Relaxed structures from a DFT study of these cases:
- interstitial Br in W (Pm-3n)
- a neutral W vacancy in W (Pm-3n); the lowest of the inequivalent W sites
- Br trapped at a vacancy in W (Pm-3n); the lowest of the inequivalent W sites
- Br migration by the interstitial mechanism in W (Pm-3n)

They can include metastable forms, forms that only their symmetry keeps from distorting, and reference structures, such as a clean host or a free molecule. Many lattices were held, and may come from another functional. Learned potentials proposed many of the starting structures, and made any amorphous part.

A supercell (1 Br and 128 W atoms), relaxed in r2SCAN:
129
Lattice="10.1211 0 10.1211 0 10.1211 10.1211 -10.1211 0 10.1211" pbc="T T T"
W -0.027 2.523 3.798
W -2.53 1.271 5.06
W 2.524 1.264 5.082
W 0 5.059 5.066
W -0.001 2.531 6.326
W -3.79 0.002 7.587
W 1.27 0 7.587
W 3.795 0.002 7.592
W -2.524 2.534 7.59
W 2.527 2.534 7.597
W -1.265 5.059 7.59
W 1.258 5.06 7.602
W -5.027 2.507 8.804
W 0.015 2.532 8.848
W 5.05 2.532 8.865
W -0.002 7.591 8.86
W 5.063 0.01 10.122
W 10.113 0 10.124
W -7.628 1.213 10.094
W -2.428 1.23 10.091
W 2.538 1.276 10.123
W 7.575 1.26 10.122
W -2.494 3.786 10.12
W 2.533 3.795 10.119
W 0.009 5.059 10.117
W 5.052 5.054 10.126
W -2.506 6.328 10.115
W 2.531 6.317 10.13
W -4.692 2.163 11.386
W 0.031 2.526 11.371
W 5.059 2.531 11.385
Br -6.314 3.781 11.382
W 0.003 7.587 11.386
W 6.33 0.015 12.649
W 2.536 2.537 12.645
W 7.579 2.527 12.649
W -1.255 5.056 12.642
W 1.274 5.059 12.64
W 6.314 5.052 12.648
W -2.531 7.598 12.647
W -1.266 10.119 12.649
W 1.281 0.008 12.652
W 3.808 0.03 12.654
W -7.681 2.453 12.729
W -2.453 2.498 12.685
W -3.744 5.097 12.677
W 3.795 5.057 12.652
W 2.531 7.581 12.654
W 1.262 10.097 12.656
W -6.324 5.419 12.994
W 0.007 2.528 13.899
W 5.058 2.54 13.906
W -0.001 7.592 13.911
W 5.058 7.575 13.924
W -5.038 2.497 13.967
W -5.034 7.691 13.95
W 5.065 0.028 15.188
W -2.533 1.259 15.184
W 2.527 1.282 15.175
W -7.592 3.804 15.211
W -2.527 3.794 15.185
W 2.525 3.807 15.153
W 7.588 3.795 15.179
W -0.008 5.064 15.154
W 5.056 5.063 15.174
W -2.528 6.332 15.179
W 2.531 6.332 15.169
W 7.59 6.32 15.184
W -2.526 8.863 15.182
W 2.531 8.855 15.181
W -0.003 10.119 15.182
W 5.056 10.115 15.181
W -5.031 5.091 15.251
W -7.62 6.361 15.278
W -0.023 2.524 16.422
W 5.056 2.54 16.437
W -0.003 7.598 16.438
W 5.059 7.591 16.445
W -5.071 2.534 16.455
W -5.055 7.613 16.47
W 2.499 2.5 17.641
W 1.229 5.089 17.613
W -2.559 2.525 17.704
W -6.338 5.066 17.739
W -3.814 5.063 17.717
W -1.29 5.067 17.688
W 3.786 5.061 17.681
W 6.327 5.066 17.688
W -7.595 7.598 17.738
W -2.528 7.594 17.708
W 2.531 7.59 17.706
W 7.592 7.593 17.71
W -6.325 10.117 17.708
W -1.257 10.119 17.705
W 6.319 10.12 17.711
W -0.102 2.502 18.942
W -5.059 7.583 18.993
W 0 7.595 18.971
W 5.067 7.617 18.973
W 2.165 3.793 19.897
W -2.562 3.782 20.238
W -0.079 5.094 20.212
W 5.139 5.151 20.164
W -2.539 6.309 20.24
W 2.504 6.378 20.213
W -2.506 8.83 20.235
W 2.541 8.865 20.242
W 7.592 8.856 20.243
W -5.029 10.044 20.207
W 0.029 10.114 20.236
W -7.587 8.845 20.251
W -0.039 2.529 21.499
W -5.057 7.559 21.521
W -0.005 7.595 21.507
W 5.061 7.628 21.515
W -1.275 5.05 22.771
W 1.212 5.086 22.8
W -2.524 7.562 22.777
W 2.497 7.666 22.801
W -3.761 10.019 22.802
W -6.317 10.085 22.772
W -1.24 10.096 22.779
W -0.004 7.59 24.043
W -2.529 8.847 25.308
W 2.523 8.88 25.325
W -0.004 10.118 25.306
W -0.008 7.593 26.575
W -1.273 10.115 27.831
W 1.258 10.118 27.834

A supercell (1 Br and 127 W atoms), relaxed in r2SCAN:
128
Lattice="10.1211 0 10.1211 0 10.1211 10.1211 -10.1211 0 10.1211" pbc="T T T"
W -1.196 0.045 2.5
W 0.001 2.587 3.807
W -5.049 0.001 5.053
W -0.004 0.014 5.107
W 5.052 0 5.061
W -2.517 1.267 5.06
W 2.544 1.302 5.109
W 0 2.538 6.34
W -6.322 0.003 7.579
W -1.268 0.005 7.598
W 1.264 0.003 7.61
W 3.801 0.002 7.604
W -2.532 2.531 7.593
W 2.535 2.533 7.598
W -1.267 5.064 7.59
W 1.263 5.063 7.588
W 0.003 7.593 8.84
W -5.062 2.53 8.852
W 0 2.529 8.863
W 5.069 2.528 8.856
W -10.102 0.004 10.112
W -5.071 0 10.117
W -0.003 -0.001 10.127
W 5.07 0.001 10.126
W -7.599 1.27 10.094
W -2.538 1.267 10.125
W 2.533 1.263 10.125
W 7.603 1.27 10.122
W -2.54 3.795 10.123
W 2.529 3.788 10.123
W -5.064 5.061 10.123
W -0.005 5.052 10.118
W 5.062 5.059 10.12
W -2.533 6.327 10.124
W 2.53 6.312 10.113
W -5.072 2.529 11.381
W -0.003 2.525 11.39
W 5.068 2.525 11.385
W -0.014 7.541 11.352
W -6.394 0.029 12.604
W 6.372 -0.001 12.643
W -7.609 2.54 12.647
W -1.271 5.047 12.649
W 1.264 5.043 12.648
W -6.327 5.062 12.649
W 3.798 5.05 12.647
W 2.533 7.544 12.636
W -3.842 0.007 12.653
W 3.813 -0.001 12.653
W -2.541 2.524 12.65
W 2.533 2.522 12.651
W 7.598 2.535 12.651
W -3.801 5.054 12.653
W 6.324 5.063 12.652
W -2.524 7.59 12.652
Br 1.267 9.745 13.027
W -5.072 2.528 13.917
W -0.004 2.523 13.913
W 5.067 2.526 13.912
W -0.032 7.503 13.94
W -5.052 7.595 13.914
W 5.048 7.592 13.915
W -0.005 0 15.179
W -2.539 1.266 15.178
W 2.535 1.265 15.179
W -7.594 3.811 15.181
W -2.54 3.793 15.179
W 2.531 3.788 15.178
W 7.588 3.798 15.181
W -0.005 5.047 15.184
W -5.066 5.061 15.178
W 5.06 5.06 15.179
W -7.592 6.337 15.175
W -2.538 6.324 15.182
W 2.532 6.311 15.19
W 7.583 6.329 15.178
W -2.518 8.856 15.18
W 2.561 8.831 15.269
W -5.059 2.527 16.445
W 0 2.527 16.443
W 5.066 2.528 16.442
W -5.055 7.594 16.444
W 5.065 7.59 16.449
W -0.002 7.583 16.462
W -1.265 0.003 17.711
W 1.264 0.002 17.703
W -2.527 2.528 17.711
W 2.534 2.533 17.703
W -6.324 5.062 17.71
W -3.797 5.059 17.708
W -1.268 5.061 17.712
W 1.263 5.058 17.715
W 3.798 5.061 17.712
W 6.325 5.064 17.711
W -7.588 7.59 17.698
W -2.53 7.593 17.713
W 2.534 7.589 17.724
W 7.595 7.594 17.712
W -3.796 10.119 17.709
W 6.329 10.118 17.718
W 0.004 2.533 18.971
W -5.059 7.591 18.974
W -0.001 7.595 18.984
W 5.068 7.592 18.979
W -2.529 3.798 20.241
W 2.525 3.802 20.239
W -0.005 5.069 20.24
W -2.537 6.33 20.244
W 2.529 6.33 20.246
W -7.592 8.843 20.185
W -2.537 8.858 20.245
W 2.535 8.857 20.249
W 7.602 8.854 20.244
W 0.007 2.557 21.504
W -5.074 7.591 21.506
W -0.005 7.593 21.509
W 5.069 7.595 21.508
W -1.269 5.072 22.77
W 1.264 5.068 22.77
W -2.543 7.599 22.772
W 2.534 7.594 22.772
W -1.285 10.119 22.772
W 1.264 10.117 22.776
W -0.005 7.595 24.031
W -0.004 5.074 25.303
W -2.539 8.856 25.298
W 2.535 8.861 25.298
W -0.001 7.597 26.557
